Simulation summary

indium monoselenide, ultrathin sheet, double layer, interlayer rotation 180°, Se–Se eclipsed across the interface
functional: PBE+D3(BJ)
lattice constant a: 4.018 Å
mean distance to the nearest neighbour: 2.659 Å
height between the outermost atoms: 14.48 Å
spacing of the two layers' centres: 9.092 Å

Y<sub>2</sub>AlN<sub>3</sub> [P-3m1]
functional: PBE
volume: 12.7 Å³ per atom

ordered Hf<sub>0.5</sub>Zr<sub>0.5</sub>WN<sub>2</sub> [P-6m2], superlattice with 1/1 periodicity
functional: revTPSS
remark: doubtful: it includes the strain energy of another functional's geometry
energy of formation: -0.96 eV per atom

H<sub>2</sub>CaCdO<sub>2</sub>Cl<sub>2</sub> [P3m1], superlattice with 1/1 periodicity
functional: r2SCAN
remark: doubtful
hole mass (harmonic mean over directions): 1.909 m_e

CuAgGa<sub>2</sub>O<sub>4</sub> [P3m1], superlattice with 2/2 periodicity
functional: MACE-MPA-0 (machine-learned potential)
energy of formation: -1.12 eV per atom

V [Im-3m]
functional: PBE+SOC
density of states within about 0.4 eV of the Fermi level: 1.646 states/eV per atom

Bi<sub>2</sub>ScAlO<sub>6</sub> [R3], superlattice with 1/1 periodicity
functional: PBEsol
volume: 12.2 Å³ per atom

IrPd [P4/mmm], superlattice with 1/1 periodicity
functional: LDA (VWN)
density of states within about 0.4 eV of the Fermi level: 1.291 states/eV per atom
Drude plasma energy (mean over directions): 7.716 eV
Drude plasma energy (in the basal plane): 7.786 eV
Drude plasma energy (along c): 7.573 eV
resistivity times mean free path, ρλ (mean over directions): 4.803 10⁻¹⁶ Ω m²
resistivity times mean free path, ρλ (in the basal plane): 4.882 10⁻¹⁶ Ω m²

Co<sub>3</sub>Ni [Imm2]
functional: EAM (force field)
shear modulus (Hill average): 68.84 GPa
Young's modulus (Hill average): 183.4 GPa
highest zone-centre vibration of the computed cell: 319.8 cm⁻¹
Poisson's ratio (Hill average): 0.332
longitudinal speed of sound in a polycrystal: 5.575 km/s
transverse speed of sound in a polycrystal: 2.794 km/s

WSSe, sheet, two layers, turned 180°, S over Se
functional: PBE
remark: doubtful
electron affinity: 3.15 eV

InGaSbBi [R3m], superlattice with 1/1 periodicity
functional: PET-MAD-S 1.6 (machine-learned potential)
volume: 33.7 Å³ per atom

In2GaAlAs2P2 [Pmm2], 3 + 3 superlattice
functional: LDA
mean distance from P to its 4 nearest neighbours: 2.452 Å

cubic strontium titanium oxide [Pm-3m]
functional: PBEsol
computed band gap: 1.85 eV
observed: band gap 3.25 eV (cubic perovskite)

ordered TaNbCTe<sub>0.5</sub>S<sub>0.5</sub> [Pmn2<sub>1</sub>], superlattice with 2/2 periodicity
functional: PBE
computed band gap: 0.00 eV

OsAsP [P2/m], superlattice with 1/1 periodicity
functional: PET-OMat-S (machine-learned potential)
volume: 16.2 Å³ per atom

LiScSeS [P3m1], superlattice with 2/2 periodicity
functional: PBEsol
hole mass (harmonic mean over directions): 0.675 m_e

GaScAs<sub>2</sub> [R3m]
functional: LDA
hole mass (harmonic mean over directions): 0.270 m_e

Nb<sub>2</sub>Mo<sub>4</sub>IrPt [Pm]
functional: r2SCAN
lattice constant a: 5.040 Å
lattice constant b: 5.025 Å
lattice constant c: 5.052 Å
density: 12.42 g/cm³
mean distance to the nearest neighbour: 2.564 Å
β of the conventional cell: 90.47 °

ordered Sn<sub>0.25</sub>Ge<sub>0.75</sub>Te [Cm]
functional: r2SCAN
volume: 29.2 Å³ per atom

ordered Ta<sub>0.5</sub>Nb<sub>0.5</sub>SiC<sub>2</sub> [P3m1], superlattice with 2/2 periodicity
functional: PET-OMAD-S (machine-learned potential)
energy of formation: 0.10 eV per atom

ordered MnNiSe<sub>0.5</sub>S<sub>0.5</sub>Te [P3m1], superlattice with 2/2 periodicity
functional: PBE
remark: doubtful
volume: 18.3 Å³ per atom

In<sub>2</sub>Al<sub>2</sub>PNSb<sub>2</sub> [P3m1], superlattice with 1/1 periodicity
functional: PBEsol
density of states within about 0.4 eV of the Fermi level: 0.161 states/eV per atom

ordered Hf<sub>0.5</sub>Zr<sub>0.5</sub>Ge<sub>0.5</sub>Si<sub>0.5</sub>O<sub>4</sub> [P2], superlattice with 2/2 periodicity
functional: PBEsol
remark: doubtful: it includes the strain energy of another functional's geometry
energy of formation: -2.96 eV per atom

Pt2GeSi [Pmn21]
functional: revPBE
density of states within about 0.4 eV of the Fermi level: 0.266 states/eV per atom

metallic lithium [Fm-3m]
functional: PBEsol
density of states within about 0.4 eV of the Fermi level: 0.482 states/eV per atom

ScGaIn<sub>2</sub>O<sub>6</sub> [P-6m2], superlattice with 1/1 periodicity
functional: SevenNet-l3i5+D3(BJ) (machine-learned potential)
shear modulus (Hill average): 62.15 GPa
Young's modulus (Hill average): 164.8 GPa
highest zone-centre vibration of the computed cell: 626.4 cm⁻¹
Poisson's ratio (Hill average): 0.326
longitudinal speed of sound in a polycrystal: 6.388 km/s
transverse speed of sound in a polycrystal: 3.247 km/s

CdHgZn2Se2Te2 [Pmm2], 1 + 1 superlattice
functional: rev-vdW-DF2
computed band gap: 0.00 eV

AuAgInSn [Pmm2], superlattice with 1/1 periodicity
functional: PBEsol
volume: 22.1 Å³ per atom

WSeTe, ultrathin sheet, bilayer, one layer rotated by 180°, Se at the hollow site
functional: PBE+D3(BJ)
remark: doubtful
ionization potential: 4.06 eV

CuCo<sub>2</sub>Ge<sub>2</sub> [Pmma]
functional: PBE
density of states within about 0.4 eV of the Fermi level: 0.617 states/eV per atom
spin polarisation near the Fermi level: -6.13 %
largest spin moment on one atom: 0.387 μB

ordered Ga<sub>0.5</sub>Al<sub>0.5</sub>Sb<sub>0.5</sub>As<sub>0.5</sub> [Pm], superlattice with 1/1 periodicity
functional: PET-OMAD-S (machine-learned potential)
elastic Debye temperature: 292.7 K

magnesium germanium arsenide [I-42d]
functional: PBEsol
volume: 24.7 Å³ per atom